Simulation summary

DFT-r2SCAN gives InAlP$_{2}$ (P-4m2) with 6.25% of the P sites occupied by Si (1.4×10²¹ cm⁻³) (ordered alloy host at its undoped r2SCAN lattice constants, with a periodic neutral impurity array) (remark: not checked against measurements) a mean normal strain (ε$_{xx}$ + ε$_{yy}$ + ε$_{zz}$)/3 on freeing the cell of 0.236 %, a c-axis strain ε$_{c}$ for an unconstrained cell of 0.660 %, a basal-plane strain upon cell relaxation of 0.024 %, a fractional lattice constant change divided by dopant number density of 1.73 Å³ and a calculated bandgap variation arising from impurity-induced lattice strain alone of -0.010 eV.
DFT-HSE06 predicts that Pt$_{\mathrm{Si}}$-Ge$_{\mathrm{Si}}$ in diamond cubic Si (space group Fd$\bar{3}$m) (total magnetic moment 0 μB for q = +2 and 1 μB for q = +1) (remark: the pair isn't bound at some charges; such barriers missed their lab check, and real ones can be far lower) has a ΔE$_{b}$ for e⁻ capture (Marcus), initial charge state +2 of 1.54 eV, a classical hole capture barrier at charge +1 from the configuration coordinate diagram of 0.01 eV and an activation barrier for capture of a hole at charge +1, Marcus model of 0.01 eV.